[HSE06 on r²SCAN+rVV10 geometries] La in place of Hf paired with a vacancy of O at the 180° domain wall on (100) in polar orthorhombic (Pca21) Hf0.5Zr0.5O2, with the tetragonal pattern kept and the polar layers in register, cations ordered in planes that alternate along c, charge +1, defect at (0, 0, 0) and (0.25, -0.25, -0.25) of the non-polar parent's cell, 3-fold O site, one defect per 51 Å² of wall, wall moving with oxygen staying in its cation tetrahedron (remark: not checked against measurements; depends on the cell's width): barrier for the same area of wall without the defect = 0.297 eV
[HSE06 on r²SCAN+rVV10 geometries] Al_Hf + V_O complex at the (100)-plane 180° domain wall in Pca2₁ orthorhombic Hf0.5Zr0.5O2, with the tetragonal pattern reversed and the polar layers in register, cations ordered in planes that alternate along c, charge +1, defect at (0, 0, 0) and (-0.25, -0.25, 0.25) of the non-polar parent's cell, 3-fold O site, one defect per 51 Å² of wall, wall moving with oxygen crossing the cation plane (remark: not checked against measurements): barrier for the same area of wall without the defect = 0.106 eV
[PBEsol on r²SCAN+rVV10 geometries] Al_Hf + V_O complex at the (110)-plane 180° domain wall in Pca2₁ orthorhombic HfO2, with the tetragonal pattern reversed and the polar layers in register, charge +1, defect at (0, 0, 0) and (0.25, -0.25, 0.25) of the non-polar parent's cell, 3-fold O site, one defect per 73 Å² of wall, wall moving with oxygen crossing the cation plane (remark: not checked against measurements; depends on the cell's width): barrier for the same area of wall without the defect = 0.276 eV
[r²SCAN on r²SCAN+rVV10 geometries] V_O at the 180° (100) domain wall in orthorhombic Pca2_1 HfO2, with the tetragonal pattern kept and the polar layers in register, charge 0, defect at (0.25, 0.25, 0.25) of the non-polar parent's cell, 4-fold O site, one defect per 51 Å² of wall, wall moving with oxygen staying in its cation tetrahedron (remark: not checked against measurements; depends on the cell's width): barrier for the same area of wall without the defect = 0.321 eV
[r²SCAN+rVV10] Sc in place of Al paired with a vacancy of N at the 180° domain wall on (21-30) in wurtzite AlN, an IDB* with a kink every 2½ cells, whose step moves those kinks, charge +1, defect at (0.333, 0.667, 0) and (0.333, 0.667, 0.5) of the non-polar parent's cell, one defect per 82 Å² of wall (remark: not checked against measurements): barrier for the same area of wall without the defect = 1.025 eV
[PBEsol on r²SCAN+rVV10 geometries] Ba in place of Al at the 180° domain wall on (10-10) in wurtzite AlN, the zigzag inversion boundary IDB*, charge -1, one defect per 93 Å² of wall, wall moving held flat (remark: not checked against measurements): barrier for the same area of wall without the defect = 2.868 eV
[LDA on r²SCAN+rVV10 geometries] Mg dopant on the Al sublattice at the (10-10)-plane 180° domain wall in wurtzite AlN, the zigzag inversion boundary IDB*, at -2% biaxial strain across the polar axis, charge -1, one defect per 92 Å² of wall, wall moving held flat (remark: not checked against measurements): barrier for the same area of wall without the defect = 3.702 eV
[r²SCAN+rVV10] Y_Hf + V_O complex at the (010)-plane 180° domain wall in Pca2₁ orthorhombic HfO2, with the tetragonal pattern reversed and the polar layers in register, which is locally Pbca, charge +1, defect at (0, 0, 0) and (-0.25, -0.25, -0.25) of the non-polar parent's cell, 3-fold O site, one defect per 53 Å² of wall, wall moving with oxygen crossing the cation plane (remark: not checked against measurements): barrier for the same area of wall without the defect = 0.826 eV